DFT results

crystal & symmetry & case & method & result \\
\hline
Y$_{8}$SiAs$_{4}$S$_{3}$ & R$\bar{3}$m, No. 166 & Ge substituting for As (site 1 of 2), substitution level 1/8 & r2SCAN+D3(BJ) & density of states within about 0.4 eV of the Fermi energy 0.206 states/eV per atom \\
Ti$_{10}$Si$_{7}$ & P$\bar{3}$1m, No. 162 & Al substituting for Si (12-fold site), substitution level 1/14 & DFT-r2SCAN & density of states within about 0.4 eV of the Fermi energy 0.712 states/eV per atom \\
Mg3HfPd4 & P4/mmm & - & DFT (LDA) & density of states within about 0.4 eV of the Fermi energy 0.501 states/eV per atom \\
Sn4S5Te3 & Pm & neutral S-on-Te antisite (site 2 of 3), 24-atom cell & DFT-r2SCAN & density of states within about 0.4 eV of the Fermi energy 0.117 states/eV per atom \\
MnTi$_{9}$Ge$_{7}$ & P1, No. 1 & pair arrangement: intermediate & DFT-PBEsol & density of states within about 0.4 eV of the Fermi energy 0.709 states/eV per atom; spin polarisation of the electronic states near the Fermi level 4.29 %; net spin magnetic moment per cell 3.443 μB; largest atomic spin magnetic moment 2.230 μB; energy of the pair relative to the two isolated defects 0.307 eV \\
Al$_{4}$Cu$_{5}$Ni & Cm, No. 8 & neutral missing Cu atom (next to 6 Al, 4 Cu and 2 Ni), 30 atoms/cell & TM & density of states within about 0.4 eV of the Fermi energy 0.340 states/eV per atom \\
W4MoGe5Si5 & Cm & neutral W-on-Si antisite (site 4 of 5), 30-atom cell & HSEsol & density of states within about 0.4 eV of the Fermi energy 0.225 states/eV per atom \\
AuPd$_{3}$La$_{2}$P$_{4}$ & P$\bar{4}$m2, No. 115 & neutral antisite P on the Au sublattice, 40 atoms/cell & DFT-HSE06 & density of states within about 0.4 eV of the Fermi energy 0.272 states/eV per atom \\
AgRhCa$_{2}$N & P4/mmm, No. 123 & - & optB86b-vdW & density of states within about 0.4 eV of the Fermi energy 0.388 states/eV per atom \\
LaY3Po4 & Pm-3m & Se substituting for Po (next to 2 La and 4 Y), 1 in 16 & AM05 & density of states within about 0.4 eV of the Fermi energy 0.678 states/eV per atom \\
D022 Pd$_{3}$Ta & - & Re substituting for Pd (site 2 of 2), 6.67% Re doping & DFT-r2SCAN & density of states within about 0.4 eV of the Fermi energy 0.520 states/eV per atom \\
Mg4AuCu & #97 & - & DFT-r2SCAN & density of states within about 0.4 eV of the Fermi energy 0.339 states/eV per atom \\